When Rb3Fe2Cl8 [C2/m] is calculated with DFT-r2SCAN, the mean Fe spin magnetic moment including the spin polarization it induces is 4.48 Bohr magnetons.
We ran r²SCAN+rVV10 on K2HgBr4 [Pbam] and found that its enthalpy of formation is -1.37 eV atom⁻¹. Experiment gives K2HgBr4 (phase not stated) a formation enthalpy of -963.6 kJ/mol.
When YZnAlGe₂ [P3m1, trigonal] is calculated with DFT-r2SCAN, the shear modulus μ is 47.4 GPa, the Young's modulus (Y) is 119 GPa, the Poisson ratio (ν) is 0.25, the volumetric mass density is 5.30 g/cm³, the bulk modulus (K) is 79.3 GPa and the universal elastic anisotropy index is 0.41.
When Ra₄AcMn₃O₁₂ [R3̄m, rhombohedral] is calculated with r²SCAN+U, the Mn-site μ_spin magnitude (incl. SOC) is 2.49 Bohr magnetons and the net spin magnetic moment including spin–orbit interaction is 8.02 μB per formula unit.